First-principles data

formula	system	method	remark	Bader net atomic charge (NAC) of Hf [e]	Σq_Bader over the ligands [e]	Hf atom outward displacement [Å]	minimum bond length of the Hf atom to the surface [Å]	remaining back-bond count of the Hf atom to the surface
Cl-terminated (-111) surface of monoclinic HfO2 with 9.2 Cl atoms per nm²	top Hf atom (originally bonded to 4 O and 3 Cl) carrying 2 py (py = pyridine), 1.31 nm² surface cell	r²SCAN+rVV10	a state may be metastable; crowded by its periodic images; includes the strain of a crowded layer	2.54	0.21	4.16	2.53	1